Computed values

With r2SCAN + spin-orbit coupling, we obtain for KC3O4N3 (C2/m) (remark: The undoped crystal's own electrons and holes change the coefficient by 10 μV/K or more up to 10¹⁸ per cm³ at 900 K, and the second set's often at heavier doping and lower temperature too. Those values hang on the gap, and on giving electrons and holes the same relaxation time. r2SCAN usually makes a gap too narrow. HSE06 gives these bands a gap of 1.61 eV) a Seebeck coefficient at zero doping and 600 K with 1/τ(E) ∝ DOS(E) of 482 μV/K and a Seebeck coefficient at zero doping and 900 K with 1/τ(E) ∝ DOS(E) of 338 μV/K.